{"formula": "Sr2BiI", "sg": "#166", "xc": "PBEsol", "bulk modulus [GPa]": 23}